Computed values

Task: estimate the r2SCAN+rVV10 result for the (11-20) facet of alpha-Bi (film thickness 4.6 Å).
Answer: work function 4.2 eV
When Bi (R-3m) is measured, the work function is 4.22 eV (relatively uncertain, photoemission).

Q: What does PBE give for the (10-10) facet of MnCoS2 [P-3m1, No. 164] (film thickness 11.3 Å) (remark: doubtful)?
A: The work function is 4.9 eV.